Computed values

We ran r2SCAN with HSE06 band edges + a hydrogenic model with r2SCAN's band mass on iridium on the zinc site in zinc orthostannate (P4122, tetragonal) (at the 4a Wyckoff position with 6 O nearest neighbours, average distance 2.13 Å) (remark: spin-orbit coupling matters here, and is left out; less sure for a partly filled d or f shell; the host's gap may be too narrow) and found that its transition level above valence band (+1/0) is 3.24 eV and its transition level below conduction band (+1/0) is 0.03 eV. When the Ni(PF3)4* → Ni(PF3)3* + PF3* step on a mixed Al/Ni-terminated NiAl(110) slab carrying 1.8 co-adsorbed CH3CH(CH2)CH3 per nm² (simulation cell of 1.64 nm² in the surface plane) is calculated with r2SCAN+rVV10//rev-vdW-DF2 (remark: the same calculation in rev-vdW-DF2 missed its lab check on clean surfaces' barriers; only an estimate, as no saddle converged), the activation barrier from the adsorbed reactant is 1.57 eV, the energy of the transition state relative to the gas-phase reactant is 0.84 eV and the energy of the transition state less that on the clean surface, both relative to the gas is -0.17 eV. We ran r²SCAN on an O atom (bonded to 1 In and 2 Ga; 2.89 Å from the defect) at an O vacancy (charge 0; the missing O was bonded to 2 Ga; nearest metals Ga at 1.6 Å, Ga at 1.7 Å, Ga at 2.6 Å, In at 3.3 Å and In at 3.5 Å) in amorphous In-Ga-O with In:Ga = 1:2 (remark: not checked against measurements; a learned potential made the glass; with the core hole its sign may differ) and found that its initial-state O 1s binding-energy shift (relative to its element's mean in the defect-free film) is -0.07 eV and its initial-state O 1s binding-energy shift (relative to the same atom without the defect) is -0.08 eV. When the nitrogen–titanium complex (N(O)–Ti(In)) in bixbyite indium(III) oxide (charge +3, spin 1/2, on the In site with 6 O at a mean 2.19 Å, about C1 symmetry, nucleus: Ti with 5 O at 1.94 to 2.00 Å and 1 N at 1.97 Å, part of the defect, 1.97 Å from the atom with the most spin) is calculated with HSE (remark: not checked against measurements), the quadrupole coupling eQVzz/h of ⁴⁷Ti is 45.4 MHz and the field-gradient asymmetry η is 0.76. We ran r2SCAN+rVV10 on wurtzite ZnS with Ca on 33.3% of the cation sites (stress-free, one quasi-random Zn32Ca16S48 cell) (remark: not checked against measurements) and found that its lattice constant a is 4.027 Å and its lattice constant c is 6.257 Å. We ran r2SCAN+rVV10 on the reaction Si-Si + CH3OH → Si-OCH3 + H-Si of one molecule with one Si-Si bond in H12Si108 model of a-Si:H with 10% H (at one 2.29 Å bond picked as typical, with the attacked Si bonded to 2 H and 2 Si, and the leaving Si to 4 Si at angles of 101°, 103° and 132° to the bond, at the transition state) (remark: a learned potential made the glass; other bonds change too; the highest of 2 saddles; the attacked bond doesn't fully break; a higher saddle may lie on the way) and found that its imaginary wavenumber with the rest of the glass held still is 1050 cm-1, its distance from the attacked Si to the leaving Si is 2.51 Å, its distance from the attacked Si to the molecule's O is 2.77 Å, its distance from the molecule's O to the transferred H is 1.45 Å and its distance from the leaving Si to the transferred H is 1.75 Å. When a single oxygen vacancy flanked by 2 N that substitute for 2 O, near the interface of amorphous SiO2 on amorphous InGaZnO4 (6.4 Å from interface 1 on the amorphous InGaZnO4 side) is calculated with HISS (remark: one site in one model; the glass itself may hold the carrier; the defect moves or rebonds away from this site; a nearby site is lower; a lower state of another sort isn't counted; includes a wider rearrangement of the stack; an unsure charge correction; the same calculation in HSE06 missed its lab check), the transition level above valence band of amorphous InGaZnO4 (+6/0) is 2.64 eV and the transition level above valence band of amorphous InGaZnO4 (+5/0) is 2.72 eV. When sodium diffusing interstitially in trimolybdenum silicide (Pm-3n, cubic) is calculated with r²SCAN (remark: not checked against measurements), the migration barrier (in all three dimensions) is 0.55 eV and the solution energy at the highest saddle (against bulk Na) is 10.17 eV. We ran RPBE on r2SCAN+rVV10 geometries on a shorted capacitor of polar (Pca21) Hf0.5Zr0.5O2 (001) between Au(111) electrodes (8 cation planes thick, ordered alloy, fcc Au strained to fit the film, abrupt single-domain model, polarization counted from cubic fluorite, polarized from bottom to top, with one O moved from the film's outermost layer into the electrode at the bottom interface, one per 79 Å², neutral cell) (remark: the same calculation in r2SCAN+rVV10 missed its lab check; an electrode reconstructed; includes a change in the film far from the defect) and found that its energy to move that O into the electrode is 3.74 eV. When the gallium–sulfur complex (Ga(Si)–S(O)) in quartz (silicon dioxide) (P3221, trigonal) (charge +2, spin 1/2, about C1 symmetry, nucleus: Ga with 4 O at 1.74 to 2.01 Å, part of the defect, 3.6 Å from the atom with the most spin) is calculated with HSE (remark: the isotropic part lacks core polarization), the principal ⁶⁹Ga hyperfine value (smallest in size) is -2.59 MHz, the principal ⁶⁹Ga hyperfine value (middle in size) is -4.03 MHz and the principal ⁶⁹Ga hyperfine value (largest in size) is -4.37 MHz. We ran HSE on P on C's site next to vanadium (V, which isn't a vacancy) on Si's site in 4H-SiC (P63mc) (4H polytype, charge 0, spin 1, on the quasi-cubic site of C and the quasi-cubic site of Si, about C3v symmetry, nucleus: C with 4 Si at 1.93 to 1.94 Å and 1 V at 2.47 Å, 2.47 Å from the atom with the most spin) and found that its isotropic ¹³C hyperfine coupling a is -2.40 MHz, its axial ¹³C hyperfine coupling b (A∥ = a + 2b) is 0.16 MHz, its net spin on the atom (in its Voronoi cell) is 0.025 electrons and its net p spin on the atom (in its PAW sphere) is 0.008 electrons. When a Si atom (bonded to 1 H at 1.49 Å and 3 O at 1.62 to 1.64 Å; bonded to the added H; 1.5 Å into the amorphous HfO2 from the SiO2/HfO2 interface nearest the channel's upper face) at an O vacancy with added H (charge +1; at the SiO2/HfO2 interface nearest the channel's upper face) in a stack of Si(001)-supported HfO2/SiO2 containing La dopants is calculated with HSE06 ΔSCF (remark: atoms' shifts narrowly missed their lab check; one small model of the interface; includes a wider rearrangement of the stack; atoms move off their sites; the frozen core made Si's shifts 12% too large in test molecules), the core-level Si 2p binding-energy shift (relative to the same atom without the defect) is -0.06 eV.